| formula | system | theory | remark | result |
|---|---|---|---|---|
| a-InGaZnO4 | 13 O atoms (those within 4 Å of the defect) at interstitial H (charge -1; as H on metal; nearest metals Zn at 1.7 Å, In at 1.9 Å, Zn at 2.7 Å, In at 2.9 Å and Ga at 3.3 Å) | r²SCAN | not checked against measurements; a learned potential made the glass; usually not the lowest form at this charge; includes a lasting rearrangement of the glass; without the cell's charged background, about 0.2 eV higher per unit of positive charge | mean O 1s binding energy shift in the initial-state approximation, relative to the same atoms without the defect -0.14 eV |
| a-InGaZnO (In:Ga:Zn = 2:3:1) | 11 O atoms (those within 4 Å of the defect) at interstitial H (charge -1; as H on metal; nearest metals Ga at 1.6 Å, Zn at 1.7 Å, Ga at 2.5 Å, Ga at 3.0 Å and In at 3.0 Å) | r²SCAN | not checked against measurements; a learned potential made the glass; usually not the lowest form at this charge; includes a lasting rearrangement of the glass; without the cell's charged background, about 0.2 eV higher per unit of positive charge | mean O 1s binding energy shift in the initial-state approximation, relative to the same atoms without the defect 0.05 eV |
| a-InGaZnO (In:Ga:Zn = 1:1:2) | 90 O atoms, undefected host, quenched structure no. 1 | r²SCAN | not checked against measurements; a learned potential made the glass | site-averaged O 1s binding energy shift ΔEB neglecting final-state effects for the 3 atoms with a first coordination shell of 4 Zn, relative to the overall O average 0.08 eV |
| a-SiO2 on a-InGaZnO4 | model's 9 O atoms bonded to one In, one Si and one Zn in the amorphous SiO2 in a stack | PBEsol on HSE06 geometries | atoms' shifts narrowly missed their lab check; one small model of the interface; includes this model's interface dipole | mean initial-state O 1s BE shift vs. the mean line inside the a-InGaZnO4 -0.34 eV; minimum initial-state O 1s core-level shift relative to the mean line inside the amorphous InGaZnO4 -0.52 eV; highest initial-state contribution to the oxygen 1s binding-energy shift relative to the mean line inside the a-InGaZnO4 -0.11 eV |
| a-InGaZnO (In:Ga:Zn = 1:3:6) | 11 O atoms (those within 4 Å of the defect) at an O vacancy holding one H (charge -1; as H on metal; the missing O was bonded to 1 In, 1 Ga and 2 Zn; nearest metals Ga at 1.9 Å, Zn at 2.0 Å, Zn at 2.3 Å, In at 2.9 Å and Zn at 3.5 Å) | r²SCAN | not checked against measurements; a learned potential made the glass; it may ionize in a larger cell; metals trap two of the electrons, and in HSE06 such forms are almost never as stable as charge +1; without the cell's charged background, about 0.2 eV higher per unit of positive charge | mean O 1s binding energy shift in the initial-state approximation, relative to the same atoms without the defect 0.00 eV |
| indium zinc oxide (amorphous, 1 In per 1 Zn) | 15 O atoms (those within 4 Å of the defect) at an O vacancy holding two H (charge 0; as two H on metals; the missing O was bonded to 4 In; nearest metals In at 2.1 Å, In at 2.1 Å, In at 2.3 Å, In at 2.5 Å and In at 3.5 Å) | r²SCAN | not checked against measurements; a learned potential made the glass; includes a lasting rearrangement of the glass | mean O 1s binding energy shift in the initial-state approximation, relative to the same atoms without the defect 0.12 eV |
| a-InGaZnO (In:Ga:Zn = 3:1:2) | 96 O atoms, undefected host, quenched structure no. 2 | r²SCAN | not checked against measurements; a learned potential made the glass | O 1s XPS binding energy shift from the all-O average (initial-state approximation, mean of the 15 sites bonded to 3 In and 1 Zn) 0.05 eV; site-averaged O 1s binding energy shift ΔEB neglecting final-state effects for the 5 atoms with a first coordination shell of 4 In, relative to the overall O average 0.05 eV; average initial-state O 1s binding energy shift of the 3 atoms coordinated by 1 In, 2 Ga and 1 Zn relative to the overall O average 0.22 eV; average initial-state O 1s binding energy shift of the 5 atoms coordinated by 1 In, 1 Ga and 1 Zn relative to the overall O average -0.27 eV; average initial-state O 1s binding energy shift of the 7 atoms coordinated by 1 In, 1 Ga and 2 Zn relative to the overall O average 0.16 eV; O 1s XPS binding energy shift from the all-O average (initial-state approximation, mean of the 4 sites bonded to 1 In and 3 Zn) 0.12 eV |
| indium zinc oxide (amorphous, 1 In per 3 Zn) | 15 O atoms (those within 4 Å of the defect) at an O vacancy holding two H (charge 0; as two H on metals; the missing O was bonded to 1 In and 3 Zn; nearest metals Zn at 1.9 Å, Zn at 2.1 Å, Zn at 2.2 Å, In at 2.3 Å and Zn at 3.0 Å) | r²SCAN | not checked against measurements; a learned potential made the glass | mean O 1s binding energy shift in the initial-state approximation, relative to the same atoms without the defect -0.01 eV |
| a-InGaZnO (In:Ga:Zn = 5:1:3) | 11 O atoms (those within 4 Å of the defect) at an O vacancy (charge +2; the missing O was bonded to 3 In and 1 Ga; nearest metals In at 2.3 Å, In at 2.3 Å, Ga at 2.5 Å, In at 2.6 Å and In at 3.4 Å) | r²SCAN | not checked against measurements; a learned potential made the glass; without the cell's charged background, about 0.2 eV higher per unit of positive charge | mean O 1s binding energy shift in the initial-state approximation, relative to the same atoms without the defect 0.19 eV |
| indium gallium oxide (amorphous, 3 In per 1 Ga) | 12 O atoms (those within 4 Å of the defect) at an O vacancy (charge 0; the missing O was bonded to 3 In and 1 Ga; nearest metals Ga at 1.6 Å, In at 1.9 Å, In at 2.4 Å, In at 2.5 Å and In at 3.7 Å) | r²SCAN | not checked against measurements; a learned potential made the glass | mean O 1s binding energy shift in the initial-state approximation, relative to the same atoms without the defect 0.05 eV |
| a-Ga2O3 | 12 O atoms (those within 4 Å of the defect) at an O vacancy (charge 0; the missing O was bonded to 3 Ga; nearest metals Ga at 1.3 Å, Ga at 1.8 Å, Ga at 1.9 Å, Ga at 3.2 Å and Ga at 3.4 Å) | r²SCAN | not checked against measurements; a learned potential made the glass; includes a lasting rearrangement of the glass | mean O 1s binding energy shift in the initial-state approximation, relative to the same atoms without the defect 0.01 eV |
| amorphous In-Ga-Zn oxide (In:Ga:Zn = 2:1:1) | 11 non-hydroxyl O atoms (those within 4 Å of the defect) at interstitial H (charge +1; as a hydroxyl; nearest metals In at 2.6 Å, In at 2.8 Å, In at 2.8 Å, In at 3.0 Å and Ga at 3.1 Å) | r²SCAN | not checked against measurements; a learned potential made the glass; without the cell's charged background, about 0.2 eV higher per unit of positive charge | mean O 1s binding energy shift in the initial-state approximation, relative to the same atoms without the defect 0.10 eV |